Simulation summary

Compound, Space group, System, Functional, Total energy with respect to the R-3m configuration with 25% unlike-atom pairs [meV/atom]
Pb2STe, R-3m, R-3m order with 38% unlike pairs, DFT (r2SCAN), -0.288
PtSSe, "R3m, no. 160", R3m order with 12% unlike pairs, r2SCAN+D3(BJ), 2.276
ordered Sn0.5Ge0.5Se0.5Te0.5, "R-3m, no. 166", R-3m order with 12% unlike pairs, PET-MAD-S 1.6 (machine-learned potential), -0.197